Crystal; Symmetry; Theory; Remark; Electron effective mass m* [m_e]
Al1 Cs1 Se2; C2/c, No. 15; mTASK; -; 0.92
Li2 Mg2 P4 Sr3; P-3m1, No. 164; r2SCAN; -; 0.43
H4 K4 S1 Se2 Te1; Cm, No. 8; HSE12s; -; 0.37
BaBe2PAs; I4mm; r2SCAN; -; 0.51
Ba1 F6 Te1; C2/m, No. 12; HSE06; doubtful; 1.23
MgTiRhTl; F-43m; r2SCAN; -; 1.25
Ba2 Hf1 O1 S3; Immm, No. 71; optB88-vdW; -; 0.58
Mg6 O8 Sn1; Fm-3m, No. 225; LDA+U; -; 0.34